Simulation summary

RPBE against the same mixture relaxed again predicts that CuAuGa2Al2 in P4mm (compare: mixture) has an energy in RPBE above the mixture of its competing phases of 31 meV per atom.
r²SCAN+rVV10 predicts that CuInSn2SiN4 in P21/c has a density of 6.64 g/cm³, an energy above competing phases of 78 meV/atom, a cohesive energy of 4.51 eV/atom and a states at Fermi level of 0.06 per eV per atom.
r²SCAN+U gives NiAl3O4(OH)4 in P-1 a formation energy of -2.17 eV/atom.
r²SCAN+rVV10 gives Be2SiC2(112) surface in P-4m2 a surface energy of 2.19 J/m2.